DFT results

ZrTe₂(0001)/orthorhombic BaTiO₃(100) contact
functional: r2SCAN+rVV10 with HSE06 band edges
remark: this method failed a lab check: a barrier's change between two metals on one substrate
electron barrier: 2.82 eV
hole barrier: 0.693 eV

Ca on Ge(111)
functional: DFT-r2SCAN
interface energy: -2.27 J/m²

Pm-3m AuZn(110) on Pm-3m RbHgF3(110)
functional: r2SCAN+rVV10
shortest distance across: 1.88 Å
interface dipole: -0.491 eV

TmIn₃(100) on a NbRu(101) substrate
functional: r2SCAN+rVV10
work of separation: 3.09 J/m²
shortest distance across: 2.76 Å
contact potential: -0.893 eV

NbGaF₆ (R-3)
functional: an optimally tuned hybrid with spin-orbit coupling
calculated band gap: 6.50 eV

SrSe(100) grown on Si(100)
functional: r2SCAN+rVV10 with HSE06 band edges
valence offset (film less substrate): -1.50 eV
conduction offset (film less substrate): 0.324 eV

Ca/InGaP₂(110) interface
functional: DFT-r2SCAN
interface energy: -2.95 J/m²

Ti₅Si₄(100) on a rhombohedral InSe(0001) substrate
functional: r2SCAN+rVV10
remark: this method failed a lab check: work of separation
work of separation: 1.41 J/m²

LaFeO₃(100) on a cubic ZnS(110) substrate
functional: r2SCAN+rVV10
work of separation: 1.21 J/m²
shortest distance across: 2.01 Å
interface dipole: -1.24 eV

Pca21 ZrO2(110) on P2/c ScNbO4(110)
functional: r2SCAN+rVV10
work of separation: 3.39 J/m²
shortest distance across: 2.00 Å
interface dipole: -0.694 eV

CdZnGe2P4 (I-4)
functional: an estimate of the branch point (r2SCAN)
height of the branch point above the valence-band top: 0.24 eV

Fm-3m PtIn2(111) on Fm-3m K2SnCl6(111)
functional: r2SCAN+rVV10
shortest distance across: 2.55 Å
interface dipole: -0.266 eV

Bi₂Ir₂O₇(111) on a Cu₂CdSiS₄(010) substrate
functional: r2SCAN+rVV10
remark: this method failed a lab check: work of separation
work of separation: 1.25 J/m²

Pb(111)/MgO(001) interface
functional: r2SCAN+rVV10 with HSE06 band edges
electron barrier: 3.66 eV

AgIr₅La₈ (I-4)
functional: DFT-r2SCAN
remark: the crystal is unstable
energy given off on taking up solid Mg: 0.44 eV per Mg atom

YSb(100) on a BPO₄(100) substrate
functional: r2SCAN+rVV10
shortest distance across: 2.48 Å
interface dipole: 0.976 eV